We ran RPBE//rev-vdW-DF2 on the conversion of adsorbed MoF6 and adsorbed boron into adsorbed MoF5 and adsorbed BF on Mo(110) (remark: this method puts whole depositions too far uphill; an adsorbed state has a lower form, perhaps behind a barrier) and found that its ΔE_rxn (species adsorbed separately) is -2.17 eV. When the reaction Ru(CH3NC(CH2)NCH3)(Me-amd)* → Ru(Me-amd)* + CH3NC(CH2)NCH3* on Ru(10-11) (Me-amd: N,N'-dimethylacetamidinate) is calculated with rev-vdW-DF2 (remark: this method puts whole depositions too far uphill), the ΔE_rxn (species adsorbed separately) is 0.32 eV. We ran optB88-vdW//r2SCAN+rVV10 on the reaction Mo(CO)6 → MoC6O6(NH2)* (in which the surface's Si-N bond parts, with what it took from the surface in brackets) at a full inhibitor layer of HCOOH (bound by HCOOH + NH2* → CHO2* + NH3; 4.3 per nm²), less one molecule per cell, on amorphous Si3N4 with 4.3 NH2 and 4.3 NH per nm² (1.16 nm² cell) (remark: not checked against measurements; its edge-sharing tetrahedra may be unusually reactive; one patch of a glass that a learned potential made; the slab has a lower form) and found that its final-state energy with products adsorbed, relative to reactants at infinite separation is -0.85 eV. We ran HSE06-D3(BJ)//r2SCAN+rVV10 on the reaction O-H* + (O)2WF4* → (O)3WF3* + HF (later ligand exchange; following O-H* + WF6 → O-WF5* + HF and then O-H* + O-WF5* → (O)2WF4* + HF; the grafted W is bonded to two O of the surface) on amorphous SiO2 with 4.1 OH/nm² (1.45 nm² cell) (remark: not checked against measurements; may be largely strain; one patch of a glass that a learned potential made) and found that its reaction energy ΔE_r to the isolated products is 1.09 eV and its reaction energy with products still adsorbed is 2.05 eV. We ran rev-vdW-DF2 on the reaction Rh(EtCp)(chd)* + O* → Rh(cyclo[C(CHCH3)CHCHCHCH])(chd)* + OH* on Rh(111) (chd: 1,3-cyclohexadiene) (remark: this method puts whole depositions too far uphill) and found that its ΔE_rxn (species adsorbed separately) is -1.85 eV. We ran rev-vdW-DF2 on the reaction of adsorbed BF with adsorbed H to form adsorbed HF and adsorbed B on tungsten (110) (remark: not checked against measurements) and found that its ΔE_rxn (species adsorbed separately) is 2.04 eV. When the reaction O-H* + AsH3 → O-AsH2* + H2 on amorphous HfO2 with 6.7 OH/nm² (1.19 nm² cell) is calculated with rev-vdW-DF2//r2SCAN+rVV10 (remark: not checked against measurements; one patch of a glass that a learned potential made), the final-state energy with products adsorbed, relative to reactants at infinite separation is 0.32 eV, the energy of the separated products relative to the separated reactants is 0.41 eV and the reaction energy for desorption of the gaseous product is 0.08 eV. We ran rev-vdW-DF2 on iodine transfer from adsorbed SiHI2 to the Si-terminated (10-11) surface of hexagonal MoSi2 to form adsorbed SiHI (remark: not checked against measurements; the surface itself rearranges; an adsorbate has partly split) and found that its ΔE_rxn (species adsorbed separately) is -0.66 eV.